Computed values

beta-cadmium monouranate; r2SCAN meta-GGA; mean Bader atomic volume of cadmium: 14.2 Å^3; mean Bader atomic volume of uranium: 14.8 Å^3; mean Bader atomic volume of oxygen: 14.1 Å^3